C14H8N4S2 (#14); r2SCAN+rVV10; formation enthalpy 0.1 eV/atom
AlCrSe3 (#36); r2SCAN+rVV10; electron band mass 0.92 m₀